Calculated properties

According to vdW-DF, a neutral Ti-on-Ta antisite in Ta2TiC3 (space group Immm) (30-atom cell) has an average DOS within approximately ±0.4 eV of the Fermi level of 0.308 states/eV per atom. According to PBEsol, orthorhombic Ag₂Tl₂AsCl (space group Pmn2₁) has an average DOS within approximately ±0.4 eV of the Fermi level of 0.134 states/eV per atom. According to r2SCAN, osmium-site manganese (Mn_{Os}) in RuB2-type OsB₂ (site fraction 1/8) has an average DOS within approximately ±0.4 eV of the Fermi level of 0.210 states/eV per atom. At the PBEsol level, a neutral gold monovacancy (V_{Au}) in Heusler MnAu₂Al (calculated in a cell of 32 atoms) shows an average DOS within approximately ±0.4 eV of the Fermi level of 0.408 states/eV per atom, an electron spin polarization in an energy window around E_F of -26.91 %, a total magnetic moment per cell of 31.48 μB and a max. atomic spin moment m_s of 3.992 μB. At the PBEsol level, silicon-site aluminum (Al_{Si}) (site 3 of 4) in rhombohedral Si₄GeSn₃ (space group R3m) (with 25% aluminum) shows an average DOS within approximately ±0.4 eV of the Fermi level of 0.201 states/eV per atom. At the PBE level, hexagonal LuYIr₆BC₃ (space group P6̄m2) shows an average DOS within approximately ±0.4 eV of the Fermi level of 0.402 states/eV per atom. At the PBE level, rhombohedral HfZr₄N₅ (space group R3̄m) shows an average DOS within approximately ±0.4 eV of the Fermi level of 0.326 states/eV per atom. At the PBEsol level, a neutral N interstitial in Li3Cu2O4 (space group C2/m) (27-atom cell) shows an average DOS within approximately ±0.4 eV of the Fermi level of 0.215 states/eV per atom, an electron spin polarization in an energy window around E_F of 42.66 %, a total magnetic moment per cell of 1.961 μB and a max. atomic spin moment m_s of 0.349 μB. According to r²SCAN+rVV10, strontium-site lanthanum (La_{Sr}) in hexagonal SrPd₅ (space group P6/mmm) (with 25% lanthanum) has an average DOS within approximately ±0.4 eV of the Fermi level of 0.790 states/eV per atom. At the r2SCAN level, MgSi2 (space group R-3m) (remark: doubtful) shows an average DOS within approximately ±0.4 eV of the Fermi level of 0.256 states/eV per atom. According to PBEsol, a neutral zirconium monovacancy (V_{Zr}) in rhombohedral Hf₃Zr₂N₅ (space group R3̄m) (calculated in a cell of 30 atoms) has an average DOS within approximately ±0.4 eV of the Fermi level of 0.260 states/eV per atom. According to PBEsol, a neutral aluminum monovacancy (V_{Al}) in hexagonal W₂AlN (space group P6₃/mmc) (calculated in a cell of 32 atoms) has an average DOS within approximately ±0.4 eV of the Fermi level of 0.540 states/eV per atom. According to LDA, a neutral silicon monovacancy (V_{Si}) (next to 1 Si and 3 Sn) in rhombohedral SnSi₃ (space group R3̄m) (calculated in a cell of 32 atoms) has an average DOS within approximately ±0.4 eV of the Fermi level of 0.183 states/eV per atom. According to PBE, copper-site gold (Au_{Cu}) in S-MgCuAl₂ (site fraction 1/8) has an average DOS within approximately ±0.4 eV of the Fermi level of 0.268 states/eV per atom. At the PBE level, iridium-site nickel (Ni_{Ir}) in A15 Ti₃Ir (site fraction 1/8) shows an average DOS within approximately ±0.4 eV of the Fermi level of 1.328 states/eV per atom. According to AM05, trigonal Ti₄AlCN₂ (space group P3m1) has an average DOS within approximately ±0.4 eV of the Fermi level of 0.344 states/eV per atom. At the r2SCAN level, monoclinic TiNb₅W₂C₄ (space group Pm) shows an average DOS within approximately ±0.4 eV of the Fermi level of 0.382 states/eV per atom. According to r2SCAN, oxygen-site fluorine (F_{O}) (site 1 of 4) in orthorhombic WTiRu₂O₈ (space group Cmm2) (with 3.12% fluorine) (remark: doubtful: the average over energy may be far from the value at the Fermi level itself, and can even change the other way) has an average DOS within approximately ±0.4 eV of the Fermi level of 0.358 states/eV per atom. According to r2SCAN, aluminum-site zinc (Zn_{Al}) in monoclinic MoAlB (space group C2/c) (site fraction 1/10) has an average DOS within approximately ±0.4 eV of the Fermi level of 0.203 states/eV per atom. According to PBE, selenium-site tellurium (Te_{Se}) in a sheet of NbSSe (site fraction 1/12) (remark: doubtful: the average over energy may be far from the value at the Fermi level itself, and can even change the other way) has an average DOS within approximately ±0.4 eV of the Fermi level of 0.673 states/eV per atom. According to LDA, Sn substituting for Ga in InGaBi2 (space group P-4m2) (25% Sn) has an average DOS within approximately ±0.4 eV of the Fermi level of 0.321 states/eV per atom. At the LDA level, monoclinic TaWAs₄ (space group Cm) shows an average DOS within approximately ±0.4 eV of the Fermi level of 0.412 states/eV per atom. At the PBE level, monoclinic ZrTi₅N₆ (space group C2/m) shows an average DOS within approximately ±0.4 eV of the Fermi level of 0.418 states/eV per atom. According to rSCAN, Ba2TiNbO6 (space group P4/mmm) has an average DOS within approximately ±0.4 eV of the Fermi level of 0.229 states/eV per atom.